compound	space group	case	theory	remark	result	measured
PdCo2Fe3(101)	P4/mmm, #123	10.4 Å film	EAM (force field)	-	surface energy σ 1.90 J/m²	-
Bi2P2TeS	Pmn21	-	PBEsol	-	calculated E_g 0.00 eV	-
Y6PtIn2	P-62m	neutral Pt interstitial, 27-atom cell	r²SCAN	-	mean density of states in a window of roughly ±0.4 eV centred on E_F 1.061 states/eV per atom	-
W2Mo9	C2/m	-	r²SCAN	-	a-axis lattice constant 9.975 Å; b-axis lattice constant 3.163 Å; cell parameter along the c axis 11.38 Å; ρ 11.81 g cm⁻³; mean NN distance 2.733 Å; lattice parameter β (conventional cell) 105.2 °	-
Mg2Y3In	P4/mmm	-	PET-OMAD-S (machine-learned potential)	-	lowest optical phonon frequency at Γ (imaginary shown as negative) 79.11 cm-1	-
Sn2Hf2S7Se	P3m1, #156	-	r2SCAN+D3(BJ)	-	calculated widest DOS gap near the Fermi level E_F 1.082 eV; calculated energy of the lowest unoccupied state relative to the highest occupied state 1.082 eV	-
Sm2S3	Pnma	(001) surface, 7.5 Å film	PBEsol	-	calculated E_g 0.00 eV	bulk Sm2S3 (orthorhombic, Pnma): band gap 1.71 eV
InAu4Sc2Mg	R-3m, #166	-	r2SCAN+SOC	-	mean density of states in a window of roughly ±0.2 eV centred on E_F 0.432 states/eV per atom	-
Bi3La8Te4Se	R-3m, #166	Sb substituting for Bi, 1 in 6	r²SCAN	-	a-axis lattice constant 9.203 Å; cell parameter along the c axis 22.55 Å; mean dopant–neighbour distance over the 6 closest atoms 3.213 Å; relative change in mean atomic volume -0.290 %	-
KIO2F2(100)	Pca21, #29	12.4 Å film	r2SCAN+D4	-	EA 1.82 eV	-
Na3ScF6	P21/c	H substituting for F (site 1 of 3), 1 in 24	r²SCAN	-	energy of substitution 5.34 eV	-
Zr3Ge	I-4, #82	Nb substituting for Zr (13-fold site), 8.33% Nb	r2SCAN+rVV10	-	mean density of states in a window of roughly ±0.4 eV centred on E_F 0.870 states/eV per atom	-
Hf3S3Se2Te	P3m1	neutral Se-on-Te antisite, 36-atom cell	HSE06+D3(BJ)	-	mean density of states in a window of roughly ±0.4 eV centred on E_F 0.078 states/eV per atom	-
AuCu5	Cmmm	(100) surface, 11.0 Å film	LDA	-	work function φ 4.94 eV	-
Pt10Sc2SiGe	I4/mmm, #139	-	PBEsol	-	speed of sound (longitudinal, polycrystalline) 4.634 km/s; shear sound speed (polycrystalline) 2.406 km/s; θ_D from the mean sound velocity 320.7 K	-
Cu2MgBa	R-3m, #166	Pb substituting for Mg, 1 in 8	HSE06	-	mean density of states in a window of roughly ±0.4 eV centred on E_F 0.457 states/eV per atom	-
V5WRu4	P4/mmm	-	PBEsol	-	mean density of states in a window of roughly ±0.2 eV centred on E_F 1.173 states/eV per atom; Hill shear modulus 101.8 GPa; Young's modulus E in the Hill approximation 271.6 GPa; C11 396.3 GPa; C12 214.6 GPa; C13 204.1 GPa	-
Sr3CaAu2P2	Cm	-	PBEsol	doubtful: it relaxed to a cell whose proportions differ from the given one's by over 8%	volume per atom 29.3 Å^3/atom	-
CdAl5Fe	Ama2, #40	-	MACE-MPA-0 (machine-learned potential)	-	Hill shear modulus 33.90 GPa; Young's modulus E in the Hill approximation 89.92 GPa; largest normal-mode wavenumber at the simulation cell's Brillouin-zone center 395.6 cm-1; alloy formation enthalpy from the Cmcm parent compounds FeAl6 and FeCd6 62.83 meV per atom; isotropic Poisson ratio (VRH) 0.326; speed of sound (longitudinal, polycrystalline) 5.373 km/s	-
Ga2AlLi3O6(010)	Cm, #8	9.2 Å film	LDA	-	EA 4.39 eV	-
ZnBa	Pm-3m, #221	-	r²SCAN	-	ΔE_f -0.17 eV/atom	-
Ta4CS5	C2/m, #12	-	PBEsol	-	volume per atom 16.6 Å^3/atom	-
Rh2Sb	Pnma	(100) surface, 5.7 Å film	r²SCAN	-	mean density of states in a window of roughly ±0.4 eV centred on E_F 0.943 states/eV per atom	-
TiPdSi	P-62m	-	r2SCAN+SOC	-	mean density of states in a window of roughly ±0.2 eV centred on E_F 0.517 states/eV per atom	-
Sn5S6	C2/m, #12	-	HISS	-	calculated E_g 0.87 eV	-
TaHfS2Se2	-	vanadium substituting for Hf in a sheet, 1 in 6	LDA	doubtful: the moment doesn't fit the electron count, so bands are partly filled on this k-mesh	total magnetization of the cell 1.614 μ_B; largest local spin magnetic moment μ_spin 1.453 μ_B	-
HfPt6Cu	P4/mmm	Zn substituting for Cu, 1 in 4	r²SCAN	-	energy of substitution -1.09 eV	-
wurtzstannite ZnCu2SiSe4	-	Ag substituting for Cu, 1 in 8	r²SCAN	-	a-axis lattice constant 7.754 Å; b-axis lattice constant 6.829 Å; cell parameter along the c axis 6.494 Å; mean dopant–neighbour distance over the 4 closest atoms 2.593 Å; relative change in mean atomic volume 1.711 %	-
Ti4CO	I41md	(110) surface, 9.9 Å film	SOGGA	-	mean density of states in a window of roughly ±0.2 eV centred on E_F 1.091 states/eV per atom	-
Sn2GeSiO8	P2/m, #10	-	PBEsol	-	hole effective mass (harmonic mean over directions) 1.380 mₑ	-
Au3Na2KAs2	R-3m, #166	neutral As vacancy, 32-atom cell	r2SCAN+rVV10	doubtful	total magnetization of the cell 0.332 μ_B; largest local spin magnetic moment μ_spin 0.010 μ_B	-
InZn2Mg3	-	(110)-oriented slab, about 9 Å thick (on the ordered crystal's own axes), with Li for the outermost Mg	PBEsol	-	mean density of states in a window of roughly ±0.2 eV centred on E_F 0.355 states/eV per atom	-